Computed values

| Crystal | Symmetry | System | Method | Remark | Result |
|---|---|---|---|---|---|
| Cs2ZnSn | Cmcm | start: r²SCAN | GW (G0W0@r²SCAN) | - | theoretical band-gap energy 1.30 eV |
| GeC (germanium carbide) | P2_1/m | - | r²SCAN+rVV10 | - | cell volume per atom 16.2 Å3/atom |
| NiCoO3 | R3 | - | r²SCAN+U | - | mass density 6.23 g cm⁻³; signed distance to the hull of all other phases (positive above) 74 meV atom⁻¹ |
| RbFe5Ti5F36 | P2/m | - | r²SCAN+U | - | heat of formation -3.15 eV/atom |
| LaY2GaO6 | P21 | - | DFT-r2SCAN | - | theoretical band-gap energy 5.07 eV |
| TaCo2As3 | P-6 | - | r²SCAN+rVV10 | - | mass density 9.51 g cm⁻³; signed distance to the hull of all other phases (positive above) 175 meV atom⁻¹; E_coh 4.80 eV/atom; electronic DOS g(EF) 0.50 per eV per atom |
| Zr4PtSi4 | C2/m | - | DFT-r2SCAN | - | mass density 7.12 g cm⁻³; signed distance to the hull of all other phases (positive above) 32 meV atom⁻¹; E_coh 6.27 eV/atom; electronic DOS g(EF) 0.36 per eV per atom |
| K3TmSb2 | Ia-3 | - | DFT-HSE06 | 4f levels left out | theoretical band-gap energy 1.96 eV |
| GaAlO2 | R-3m | - | DFT-r2SCAN | - | mass density 5.19 g cm⁻³; signed distance to the hull of all other phases (positive above) 97 meV atom⁻¹; E_coh 5.44 eV/atom; electronic DOS g(EF) 0.01 per eV per atom |
| BaMo4Sb12 | Im-3 | - | DFT-r2SCAN | - | heat of formation -0.04 eV/atom |
| MgV2O6 (magnesium metavanadate) | Cmce | - | r²SCAN+rVV10 | - | bulk elastic modulus 49 GPa |
| Ag3ScGeO5 | P-1 | - | DFT-r2SCAN | - | mass density 6.62 g cm⁻³; signed distance to the hull of all other phases (positive above) 34 meV atom⁻¹; E_coh 4.63 eV/atom |
| FeAlB | Cmcm | - | DFT-r2SCAN | - | largest local moment 1.54 μ_B; saturation magnetisation μ_0M_s 0.57 T; absolute DOS spin polarization at EF 20 %; FM stabilisation energy against the most favourable competing order 33 meV per magnetic atom |
| CaAs2Se4 | R-3m | - | DFT-r2SCAN | - | mass density 4.84 g cm⁻³; E_coh 3.20 eV/atom |
| Mn7Ge3 | I4/mmm | - | r²SCAN+rVV10 | - | largest local moment 3.77 μ_B; saturation magnetisation μ_0M_s 0.00 T; absolute DOS spin polarization at EF 0.00 %; FM stabilisation energy against the most favourable competing order -68.1 meV per magnetic atom |
| Al2MoSe4 | C2/c | - | r²SCAN+rVV10 | - | heat of formation -0.74 eV/atom |